First-principles data

1. Ti occupying a Ni site at the coincidence-site-lattice Σ9 (221)[1-10] symmetric tilt boundary in CsCl-type NiAl, areal solute density 1/0.74 nm⁻²: r²SCAN (remark: not checked against measurements) segregation energy from a substitutional site in bulk NiAl (negative if bound) (most stable site) -1.23 eV